{"formula": "W (110), bare", "case": "reaction Hf(NMe2)4 → C8H23HfN4* + H* (by C-H scission; Hf(NMe2)4 = tetrakis(dimethylamido)hafnium) at a full inhibitor layer of N,N-dimethylaniline (bound by PhNMe2 → C8H10N* + ½ H2; 2.0 per nm²), supercell area of 1.48 nm²", "xc": "r2SCAN+rVV10", "Bader atomic charge of the W atom taking part in the reaction, at the transition state [e]": 0.19, "Bader atomic charge of the C atom taking part in the reaction, at the transition state [e]": 0.64, "Bader atomic charge of the H atom taking part in the reaction, at the transition state [e]": -0.30}